Q: What does r2SCAN+rVV10 with HSE06 band edges give for In vacancy in CuAu-ordered InAlAs2 (space group P-4m2)?
A: The unpaired-spin count for q = -1 is 2, the unpaired-spin count for q = -2 is 1 and the unpaired-spin count for q = -3 is 0.00.

Q: What does r2SCAN with HSE06 band edges give for a nitrogen atom occupying a selenium lattice site in rhombohedral LiTbSe2 (space group No. 166) (remark: further charges may be stable)?
A: The unpaired-spin count for q = 0 is 1 and the unpaired-spin count for q = -1 is 0.00.

Q: What does r2SCAN+rVV10 with HSE06 band edges give for interstitial As in In7AlAs8 (space group F-43m)?
A: The unpaired-spin count for q = +3 is 0.00, the unpaired-spin count for q = +2 is 1, the unpaired-spin count for q = +1 is 0.00 and the unpaired-spin count for q = 0 is 1.

Task: estimate the r2SCAN with HSE06 band edges result for a magnesium atom occupying an aluminum lattice site in kappa-Al2O3 (site 4a at 0.18 0.66 0.01) (remark: further charges may be stable).
Answer: unpaired-spin count for q = 0 1 and unpaired-spin count for q = -1 0.00

Task: estimate the r2SCAN with HSE06 band edges result for interstitial lithium in B-Nb2O5 (remark: further charges may be stable).
Answer: unpaired-spin count for q = +1 0.00 and unpaired-spin count for q = 0 1

Q: What does r2SCAN+rVV10 with HSE06 band edges give for the aluminum vacancy in tetragonal Ag3InAl2Se6 (space group No. 82) (site 2d at 0 0.5 0.75) (remark: further charges may be stable)?
A: The unpaired-spin count for q = +3 is 0.00, the unpaired-spin count for q = +1 is 0.00, the unpaired-spin count for q = 0 is 1, the unpaired-spin count for q = -1 is 2, the unpaired-spin count for q = -2 is 1 and the unpaired-spin count for q = -3 is 0.00.

Task: estimate the r2SCAN with HSE06 band edges result for Mg on Y's site in Y2Mo4O15 (space group P21/c).
Answer: unpaired-spin count for q = +1 0.00, unpaired-spin count for q = 0 1 and unpaired-spin count for q = -1 0.00

Task: estimate the r2SCAN with HSE06 band edges result for a phosphorus atom occupying a chromium lattice site in monoclinic RbBiCr4O14 (space group No. 14) (site 4e at 0.23 0.05 0.63).
Answer: unpaired-spin count for q = +2 1, unpaired-spin count for q = +1 0.00, unpaired-spin count for q = 0 1 and unpaired-spin count for q = -1 0.00

Task: estimate the r2SCAN+rVV10 with HSE06 band edges result for interstitial Rb in Rb2CdCl4 (space group I4/mmm) (remark: further charges may be stable).
Answer: unpaired-spin count for q = +1 0.00 and unpaired-spin count for q = 0 1

Task: estimate the r2SCAN+rVV10 with HSE06 band edges result for interstitial As in InAsS4 (space group I-4) (remark: further charges may be stable).
Answer: unpaired-spin count for q = +3 0.00, unpaired-spin count for q = +2 1, unpaired-spin count for q = +1 0.00, unpaired-spin count for q = 0 1 and unpaired-spin count for q = -1 0.00

Q: What does r2SCAN with HSE06 band edges give for Si on N's site in w-BN (space group P63mc) (remark: further charges may be stable)?
A: The unpaired-spin count for q = +1 is 2, the unpaired-spin count for q = 0 is 1 and the unpaired-spin count for q = -1 is 0.00.

Q: What does r2SCAN with HSE06 band edges give for interstitial lanthanum in rhombohedral LaOF (remark: further charges may be stable)?
A: The unpaired-spin count for q = +3 is 0.00 and the unpaired-spin count for q = +2 is 1.

Q: What does r2SCAN with HSE06 band edges give for a magnesium atom occupying a lutetium lattice site in rhombohedral NaLuS2 (space group No. 166)?
A: The unpaired-spin count for q = +1 is 0.00, the unpaired-spin count for q = 0 is 1 and the unpaired-spin count for q = -1 is 0.00.

Q: What does r2SCAN+rVV10 with HSE06 band edges give for a silver-on-tin antisite in orthorhombic Ag2SnSe3 (space group No. 44)?
A: The unpaired-spin count for q = 0 is 1.

Q: What does r2SCAN with HSE06 band edges give for a chlorine atom occupying a sulfur lattice site in orthorhombic Ga2S3 (space group No. 44) (site 2a at 0 0 0.24)?
A: The unpaired-spin count for q = +1 is 0.00, the unpaired-spin count for q = 0 is 1 and the unpaired-spin count for q = -1 is 0.00.

Q: What does r2SCAN with HSE06 band edges give for the sulfur vacancy in monoclinic Ag4CdSi2S7 (space group No. 9) (site 4a at 0.43 0.28 0.94) (remark: further charges may be stable)?
A: The unpaired-spin count for q = +2 is 0.00, the unpaired-spin count for q = 0 is 0.00, the unpaired-spin count for q = -1 is 1 and the unpaired-spin count for q = -2 is 0.00.

Task: estimate the r2SCAN with HSE06 band edges result for an iron atom occupying a magnesium lattice site in rock-salt MgSe (space group No. 225).
Answer: unpaired-spin count for q = +1 5, unpaired-spin count for q = 0 4 and unpaired-spin count for q = -1 3

Q: What does r2SCAN with HSE06 band edges give for a nitrogen atom occupying an oxygen lattice site in trigonal BaCa(CO3)2 (space group No. 150) (site 6g at 0.19 0.51 0.64) (remark: further charges may be stable)?
A: The unpaired-spin count for q = 0 is 1 and the unpaired-spin count for q = -1 is 0.00.

Q: What does r2SCAN+rVV10 with HSE06 band edges give for Mg vacancy in MgCd3Te4 (space group P-43m) (remark: further charges may be stable)?
A: The unpaired-spin count for q = +2 is 0.00, the unpaired-spin count for q = -1 is 1 and the unpaired-spin count for q = -2 is 0.00.

Q: What does r2SCAN+rVV10 with HSE06 band edges give for Al vacancy in CuAlTe2 (space group I-42d) (remark: further charges may be stable)?
A: The unpaired-spin count for q = 0 is 1, the unpaired-spin count for q = -1 is 2, the unpaired-spin count for q = -2 is 1 and the unpaired-spin count for q = -3 is 0.00.

Task: estimate the r2SCAN with HSE06 band edges result for F vacancy in SrCaNF (space group R3m).
Answer: unpaired-spin count for q = +1 0.00, unpaired-spin count for q = 0 1 and unpaired-spin count for q = -1 0.00

Task: estimate the r2SCAN+rVV10 with HSE06 band edges result for interstitial silver in monoclinic AgAuCl4 (space group No. 15) (remark: further charges may be stable).
Answer: unpaired-spin count for q = +1 0.00 and unpaired-spin count for q = 0 1

Q: What does r2SCAN+rVV10 with HSE06 band edges give for a niobium atom occupying a molybdenum lattice site in hexagonal MoTe2 (space group No. 187) (site 2h at 1/3 2/3 0.32)?
A: The unpaired-spin count for q = 0 is 1 and the unpaired-spin count for q = -1 is 0.00.

Task: estimate the r2SCAN with HSE06 band edges result for a nitrogen atom occupying a tin lattice site in orthorhombic Ca2Sn.
Answer: unpaired-spin count for q = +1 0.00 and unpaired-spin count for q = 0 1

Task: estimate the r2SCAN with HSE06 band edges result for Zn vacancy in alpha-ZnP2 (space group P43212) (remark: further charges may be stable).
Answer: unpaired-spin count for q = 0 2, unpaired-spin count for q = -1 1 and unpaired-spin count for q = -2 0.00

Q: What does r2SCAN with HSE06 band edges give for a selenium-on-germanium antisite in tetragonal Ag2BeGeSe4 (space group No. 82) (remark: further charges may be stable)?
A: The unpaired-spin count for q = 0 is 0.00, the unpaired-spin count for q = -1 is 1 and the unpaired-spin count for q = -2 is 0.00.

Q: What does r2SCAN+rVV10 with HSE06 band edges give for C on Sb's site in Ca6Sb2AsP (space group P21/c) (remark: further charges may be stable)?
A: The unpaired-spin count for q = +3 is 2, the unpaired-spin count for q = +2 is 1, the unpaired-spin count for q = 0 is 1 and the unpaired-spin count for q = -1 is 0.00.

Task: estimate the r2SCAN with HSE06 band edges result for a fluorine atom occupying a sulfur lattice site in orthorhombic KCuZrS3 (space group No. 63) (site 8f at 0 0.38 0.55) (remark: further charges may be stable).
Answer: unpaired-spin count for q = +1 0.00 and unpaired-spin count for q = 0 1

Task: estimate the r2SCAN+rVV10 with HSE06 band edges result for a titanium atom occupying an aluminum lattice site in dehydroxylated pyrophyllite (Al2Si4O11).
Answer: unpaired-spin count for q = +1 0.00 and unpaired-spin count for q = 0 1

Task: estimate the r2SCAN with HSE06 band edges result for the platinum vacancy in tetragonal PtS.
Answer: unpaired-spin count for q = 0 0.00, unpaired-spin count for q = -1 1 and unpaired-spin count for q = -2 0.00

Task: estimate the r2SCAN with HSE06 band edges result for a fluorine atom occupying an oxygen lattice site in foordite SnNb2O6 (site 8f at 0.14 0.46 0.93) (remark: further charges may be stable).
Answer: unpaired-spin count for q = +1 0.00 and unpaired-spin count for q = 0 1

Task: estimate the r2SCAN+rVV10 with HSE06 band edges result for a selenium atom occupying a phosphorus lattice site in monoclinic GeP (space group No. 12) (site 4i at 0.04 0 0.33).
Answer: unpaired-spin count for q = +1 0.00 and unpaired-spin count for q = 0 1